First-principles data

When an O atom (neighbours In at 2.10 Å (which has 6 O), In at 2.15 Å (5 O), In at 2.27 Å (6 O), In at 2.28 Å (5 O); 2.4 Å from the defect) at interstitial H (charge -1; as H on metal; nearest metals In at 1.8 Å, In at 2.0 Å, Ga at 2.1 Å, In at 2.6 Å and In at 3.5 Å) in In-Ga-Zn oxide (amorphous, 4:2:3 metal atomic ratio) is calculated with r2SCAN ΔSCF (remark: not checked against measurements; a learned potential made the glass; usually not the lowest form at this charge; without the cell's charged background, about 0.2 eV higher per unit of positive charge), the O 1s XPS binding energy shift vs. the mean over O atoms in the defect-free film is -0.54 eV. We ran r2SCAN with spin–orbit coupling + Boltzmann transport with a constant mean free path on Mg₃Pt (#194) (DFT-r2SCAN optimised crystal structure) (remark: the same calculation in r2SCAN missed its lab check; a component's sign depends on the scattering that is assumed) and found that its low-field ordinary Hall constant at 295 K for a field applied along the a direction (positive if hole-like) is -0.803 ×10⁻¹⁰ m³/C, its initial slope dρ_H/dB of the ordinary Hall resistivity at 295 K for B ∥ c (negative if electron-like) is 1.71 ×10⁻¹⁰ m³/C and its directional mean of the ordinary Hall coefficient for ωcτ ≪ 1 at 295 K (RH < 0 for electrons) is 0.034 ×10⁻¹⁰ m³/C.